crystal, symmetry, case, method, remark, result
amorphous In-Ga oxide (In:Ga = 1:2), -, "In atom (bonded to 5 O; to 6 O without the defect; 2.77 Å from the defect) at an O vacancy (charge 0; the missing O was bonded to 3 In and 1 Ga; nearest metals Ga at 1.8 Å, In at 2.0 Å, In at 2.0 Å, In at 2.8 Å and In at 3.6 Å)", r²SCAN, not checked against measurements; a learned potential made the glass; with the core hole its sign may differ, "In 1s BE shift (initial state only) vs. mean In BE of the defect-free film 0.20 eV; initial-state contribution to the In 1s binding energy shift, referenced to the same atom with no defect present -0.06 eV"
surface reaction CH3OH_ads → CH3_ads + OH_ads on Mo(110) with an I precoverage of 6.2 × 10¹⁴ atoms/cm², -, supercell area of 1.12 nm², harmonic transition-state theory on rev-vdW-DF2, "this method missed its lab check on clean surfaces' barriers; only an estimate, as no saddle converged", "log10 of the forward rate coefficient in s⁻¹ at 200 °C 3.3; log10 of the forward rate coefficient in s⁻¹ at 300 °C 5.2; log10 of the forward rate coefficient in s⁻¹ at 400 °C 6.5; log10 of the site-normalized backward rate constant in s⁻¹ at unit coverages, 300 °C -6.1; log10(reaction probability per collision from the gas) at 300 °C, site blocking by the layer ignored -7.5"
SiO2 on the polar faces of GaN, -, Ga atom (bonded to 1 O at 1.89 Å and 3 N at 1.91 to 2.00 Å; bonded to the added O; 1.3 Å into the GaN from the interface at the N face (000-1) of GaN) at an N dangling bond (backed by three Ga) with O in place of the N (charge 0; 1.0 Å into the GaN from the interface at the N face (000-1) of GaN) in a stack, HSE06, one small model of the interface, IAO-derived net atomic charge q(Ga) in the ground state 0.94 e
2H-WSe2, -, "Re substituting for W, total magnetic moment 0 μB for q = +1 and 1 μB for q = 0", DD-r2SCAN, such values missed their lab check, "structural relaxation energy of the q = +1 state from the atomic positions of the q = 0 state 0.26 eV; Huang–Rhys factor for lattice relaxation after the charge-state change 0 → +1, evaluated in charge state +1 18; ħΩ (charge +1, +1/0 configuration coordinate) 15 meV; ħΩ (charge 0, +1/0 configuration coordinate) 14 meV; photoluminescence linewidth at 0 K for recombination of a valence-band hole with the defect in charge state 0 0.15 eV"
clean wurtzite ZnO(10-10), -, "C atom (in CH3; bonded to 3 H, and to Zn of the surface) of the adsorbed product of the step AlMe3 → AlMe2* + Me*, at a coverage of 0.75/nm²", r2SCAN+rVV10, the product may have lower forms, minimum C–H bond length 1.09 Å; largest bond length d(C–H) 1.10 Å; adsorbate–surface C–Zn bond length 1.97 Å; height z (z = 0 at the top heavy atom of the adsorbate-free surface) 2.0 Å
reaction Rh(CH2CHCHCH2)(Cp)* → Rh(Cp)* + CH2CHCHCH2* on Rh(211) precovered with 7.9 O per nm², -, supercell area of 1.78 nm², RPBE//rev-vdW-DF2, "the surface itself rearranges; the layer rearranges into a higher form than its reference, and a lower one may exist; only an estimate, as no saddle converged; it binds differently on the clean surface", "transition-state destabilisation relative to the clean surface, both energies referenced to the gas (positive = less stable) 2.16 eV"
CuAu-I ordered InGaAs2, P-4m2, "C on As's site next to interstitial H, In and Ga in alternate (001) planes (the real alloy is mostly random), charge 0, Cs symmetry, atom: the defect's H, with 1 C as neighbours", r²SCAN, the structure may be metastable in r2SCAN, largest wavenumber from the one-atom partial Hessian (rest of the lattice frozen) 2749 cm^-1; Einstein-oscillator wavenumber ν̃_E for one atom vibrating along its second-stiffest axis in an otherwise rigid lattice 784 cm^-1; Einstein wavenumber along the softest principal axis (all other atoms fixed) 705 cm^-1
H-covered 4H-SiC(000-1) surface with steps one bilayer high, -, "reaction H(g) + H* → H2(g) (abstraction by a radical) at a surface Si atom at a step's edge, 2.62 nm² supercell", HSE06-D3(BJ)//r2SCAN+rVV10, r2SCAN+rVV10 missed its lab check on barriers; no saddle was found, effective energy barrier including the desorption step (largest climb from any state to any later state) 0.09 eV
the aqueous cleavage of the Ti-N bond of TiF3-NHTi(OH)3 (a cluster model of the oxidised surface of a nitride of Ti) by HO2⁻ (keeping its O-O bond), -, "3 further explicit waters, etchant at 1 mol/L, a path on which the metal first binds the new group", r2SCAN-D4/SMD//B3LYP-D4, "this method missed its lab check; the metal has fewer neighbors than in many solids, so may react far more easily than its film; the metal may hold too few waters; ωB97M-V's barriers on metals are below measured ones; forms with a further bridge, which can be much lower, were left out", "ΔG‡ at 25 °C (maximum rise in G from the reactants or any prior minimum) 28.9 kJ/mol; log₁₀(k_TST/s⁻¹) per bond (25 °C, [etchant] = 1 M) 7.7"
Ge(100)(2×1) with two I atoms per dimer (one on each Ge), -, "etch step (*Ge)2(*GeI)GeI + HI(g) → (*Ge)(*GeI)GeI2 + *GeH (HI breaking the Ge-Ge back bond), cell area 1.28 nm²", RPBE//r2SCAN+rVV10, not checked against measurements, pre-reaction adsorption energy (negative = favorable) 0.11 eV; product energy relative to the separated reactants 1.96 eV; E(product) − E(separated reactants) at the best site found 1.84 eV
reactant complex of the gas-phase abstraction Ti(N(CH3)2)2Cl2 + CH3 → Ti(CH3NCH2)(N(CH3)2)Cl2 + CH4, -, doublet state, ωB97X-D3(BJ), -, entropy change from the isolated reactants at 298 K and 1 bar -117.9 J/(mol K); Ti–C distance for the extra bond between the two reactants 3.04 Å; Ti–C Mayer BO (additional inter-reactant bond) 0.18; net charge of the first reactant fragment from Hirshfeld population analysis -0.05 e; integrated spin density on the atoms of reactant 1 0.12
step NH3* + F* → NH2* + HF* on Ru(0001) with a preadsorbed F coverage of 11.8 nm⁻², -, supercell area of 1.02 nm², rev-vdW-DF2, this method missed its lab check on clean surfaces' barriers, energy barrier measured from the isolated adsorbed reactants 1.61 eV
hexagonal GaN, -, "defect pair of Ca substituting for Ga and P substituting for N, spin-polarized, total moment 1 μB at charge state +2 and 0 μB at charge state +1, not the lowest-energy structure but a metastable one at charge state +2", HSE06, it has rearranged away from the named sites; one charge is never the lowest (negative U); such energies were too low in their lab check, "E_em^vert (e⁻ capture, initial q = +2) 2.38 eV; E_opt (vertical), hole photoionization to the valence band from charge +2 0.83 eV"
amorphous indium gallium zinc oxide with an atomic ratio of In:Ga:Zn = 1:1:4, -, "O atom (bonded to 1 In, 1 Ga and 1 Zn; 2.92 Å from the defect) at an O vacancy (charge +2; the missing O was bonded to 1 Ga and 3 Zn; nearest metals Ga at 1.8 Å, Zn at 2.0 Å, Zn at 2.3 Å, Zn at 2.5 Å and Ga at 2.9 Å)", LAK on r2SCAN geometries, such values missed their lab check; a learned potential made the glass, NQCC C_Q for ¹⁷O 4.73 MHz
an extra Ir atom in amorphous GeSe2, -, "charge +2, Fermi level at mid-gap, mean over cells' lowest sites", r²SCAN, not checked against measurements; a learned potential made the glass; the guest binds to a flaw of the glass in some cells, solution energy relative to bulk Ir 0.69 eV; E_sol (ref. free Ir atom) -6.41 eV
gaseous Mn(SiH3)(CO)5, -, name: pentacarbonyl(silyl)manganese, ωB97X-D3(BJ), -, energy of zero-point vibrations 1.898 eV
PtAl2, Fm-3m, "fluorite-type structure, in shear on (111) along [-1-12], other stresses relaxed", r²SCAN, -, energy increase ΔE relative to the unsheared crystal at 1.4% shear strain 0.4 meV/atom; energy increase ΔE relative to the unsheared crystal at 3.5% shear strain 2.5 meV/atom; energy increase ΔE relative to the unsheared crystal at 7% shear strain 9.1 meV/atom; energy increase ΔE relative to the unsheared crystal at 8.8% shear strain 13.5 meV/atom
(100)-oriented copper with 1.0 × 10¹⁴ chlorine atoms/cm² added to its bare surface, -, "recoil ejection of Cu from the surface, kick along the outward normal to Cu, 8 Cu-Cu and 1 Cu-Cl bonds to the surface, 1.67 Å below the highest atom, 1.01 nm² cell at 0 K, one trajectory at 5.337 eV recoil", r2SCAN molecular dynamics, -, upward displacement of the Cu atom at 14.33 fs 0.57 Å; upward displacement of the Cu atom at 26.5 fs 1.01 Å; upward displacement of the Cu atom at 42.7 fs 1.53 Å; upward displacement of the Cu atom at 60.83 fs 2.04 Å; upward displacement of the Cu atom at 82.05 fs 2.55 Å; upward displacement of the Cu atom at 107.79 fs 3.03 Å
amorphous In-Ga-Zn oxide (In:Ga:Zn = 2:1:3), -, "H atom (neighbours Zn at 1.87 Å (which has 4 O), In at 1.88 Å (5 O), Zn at 2.08 Å (4 O), Zn at 2.17 Å (4 O); nearest O at 2.35 and 2.40 Å) at interstitial H (charge -1; as H on metal; nearest metals Zn at 1.9 Å, In at 1.9 Å, Zn at 2.1 Å, Zn at 2.2 Å and In at 3.4 Å)", HSE06 on r2SCAN geometries, "such values missed their lab check, which had only other elements; a learned potential made the glass; usually not the lowest form at this charge; includes a lasting rearrangement of the glass", ²H quadrupole coupling constant C_Q -0.027 MHz; EFG asymmetry parameter η 0.66
"thermal ALD of Ir on Ir(100) from Ir(MeCp)(chd), then H2", -, "doses: 10 Pa for 2 s then 100 Pa for 10 s, with 5 s purges, chd: 1,3-cyclohexadiene", a mean-field microkinetic model on r2SCAN+rVV10//rev-vdW-DF2 (worse than guessing on published processes), "this model missed its lab check; the precursor already loosens a ligand as it lands; the model has no sink for the precursor's carbon, so any that stays limits growth; no growth of Ir; that may be false, as this functional puts deposition too far uphill; not yet steady", net per-cycle Ir growth at 200 °C 0.0083 atoms/nm²
"Si vacancy near the interface in a HfO2/SiO2/Si0.5Ge0.5(001) stack, Si0.5Ge0.5 strained to Si", -, "interface 1, upper (001) surface of Si0.5Ge0.5 adjoining SiO2: site 7.4 Å within Si0.5Ge0.5, bonded to 4 Si", HISS, one site in one model; the defect moves or rebonds away from this site; its rebonding leaves an atom further out short of a bond; not converged with the cell's size; the same calculation in HSE06 missed its lab check, +1/-2 CTL relative to the Si0.5Ge0.5 VBM 0.41 eV
polar orthorhombic HfO2, "Pca21, No. 29", "defect pair of Mg substituting for Hf and N substituting for O, charge +2, at a 3-fold site of O, C1 symmetry, local vibrational mode: the 2nd highest of 2, an asymmetric O-N-O stretch", r²SCAN, "its lab check passed, but had no case like this", vibrational frequency in the harmonic approximation 917 cm^-1; harmonic frequency ω with nitrogen-15 substituted for the defect's nitrogen-14 atom 899 cm^-1
"Si(100)-(2×1):H,OH with one of each on every dimer and all OH along the same edge of the row", -, "N atom (in a molecule with no bond to the surface; bonded to H, C and N; donating an H bond to O) of intact adsorbed 1,2,4-triazole, at a coverage of 0.85/nm²", r2SCAN on r2SCAN+rVV10 geometries, "the surface is metastable, as it has a lower form", "ground-state Bader charge of N -0.94 e; Bader atomic charge q(N) in the core-hole final state, hole charge counted -0.98 e; increase in the adsorbate's Bader electron population with the core hole (an overestimate of the charge transfer) 0.11"
"initially bare TiN(100), then modified (N replaced by 2 O: 8.4 per nm²)", -, "recoil ejection of O from the surface, kick along the outward normal to the O atom, which has 3 O-Ti bonds to the surface and lies 0.21 Å below the highest atom, 0.71 nm² cell at 0 K", r2SCAN+rVV10 on r2SCAN geometries, not checked against measurements, frozen-geometry removal energy E_rem of neutral O 9.25 eV
gas-phase dissociative ionization e⁻ + Hf(SiCl3)(NMe2)3 → Hf(SiCl3)(NMe2)2⁺ (rearranged) + NMe2 + 2 e⁻, -, -, PBE0-D3(BJ)//ωB97X-D3(BJ), not checked against measurements, minimum energy thermochemically required for the reaction at 0 K 9.39 eV
beta-Ga2O3, C2/m, "N on O's site next to a vacancy of O, on the O site with 4 Ga neighbours at a mean 2.01 Å and the O site with 3 Ga neighbours at a mean 1.87 Å, net spin 1 μB at charge +2 and 0 μB at charge +1, in a metastable form at charge +1", HSE06, the host also self-traps holes; such energies were too low in their lab check, "vertical transition energy for radiative hole capture, initial charge state +1 1.18 eV; E_opt (vertical), hole photoionization to the valence band from charge +2 3.40 eV"
gaseous Cu(OH)(iPr-amd)⁺, -, "triplet, cation of: (N,N'-diisopropylacetamidinato)(hydroxo)copper", ωB97X-D3(BJ), -, R_Cu–O 1.745 Å; distance from the Cu centre to the nearest ligand N atom 1.996 Å; maximum centre-to-ligand Cu–N distance 2.001 Å; N-Cu-N bond angle 65 °; smallest ∠(N–Cu–O) 145 °; largest N–Cu–O bond angle 150 °
tetragonal BaTiO3, P4mm, Pt on Ti's site, r²SCAN, the perfect host is probably unstable at 0 K, Bader charge on Pt for defect charge state q = +3 2.04 e; Bader charge on Pt for defect charge state q = +2 1.93 e; Bader charge on Pt for defect charge state q = +1 1.78 e; Bader charge on Pt for defect charge state q = 0 1.61 e; Bader charge on Pt for defect charge state q = -1 1.32 e; Bader charge on Pt for defect charge state q = -2 0.99 e
reaction Ni(dmap)2* + H* → Ni(dmap)* + Hdmap* on Ni/Si-terminated NiSi(010) (axes b < a < c), -, "Hdmap: 1-dimethylamino-2-propanol, dmap: 1-dimethylamino-2-propoxide", optB88-vdW//rev-vdW-DF2, "the same calculation in rev-vdW-DF2 missed its lab check; the surface itself rearranges; the path's real top is probably higher; only an estimate, as no saddle converged", energy barrier measured from the isolated adsorbed reactants 0.91 eV
amorphous In-Ga-Zn oxide (In:Ga:Zn = 3:2:1), -, "O atom (bonded to 2 In and 1 Ga; 3.42 Å from the defect) at interstitial H (charge -1; as a hydroxyl; nearest metals Ga at 2.4 Å, In at 2.8 Å, In at 3.0 Å, In at 3.2 Å and Ga at 3.2 Å)", r²SCAN, "such values missed their lab check; a learned potential made the glass; it may ionize in a larger cell; metals trap two of the electrons, and in HSE06 such forms are almost never as stable as charge +1; includes a lasting rearrangement of the glass", NQCC C_Q for ¹⁷O 3.42 MHz; EFG asymmetry parameter η 0.78
P63mc AlN containing 1.3×10²¹ cm⁻³ of Sn_Al substitutional defects (2.78% of Al sites), -, "periodic charge-neutral doping, pristine r2SCAN lattice constants", r²SCAN, not checked against measurements, mean lattice strain Δa/a on cell relaxation 0.521 %; c-axis lattice strain upon cell relaxation 0.786 %; lattice strain perpendicular to the c axis upon cell relaxation 0.389 %; doping-induced linear strain coefficient β (ε = βN) 3.91 Å3; calculated lattice-strain component of ΔE_g upon doping -0.122 eV
dissociation of adsorbed Al(CH3CH(CH2)CH3)Cl into adsorbed AlCl and CH3CH(CH2)CH3 on Al-terminated NiAl(100), -, -, harmonic transition-state theory on rev-vdW-DF2, "this method missed its lab check on barriers; the saddle has no imaginary mode on a rigid slab; the barrier may be too low, as DFT didn't follow the whole path", "log10 of the forward rate coefficient in s⁻¹ at 200 °C 9.5; log10 of the forward rate coefficient in s⁻¹ at 300 °C 10.0; log10 of the forward rate coefficient in s⁻¹ at 400 °C 10.4; log10 of the site-normalized backward rate constant in s⁻¹ at unit coverages, 300 °C 5.0"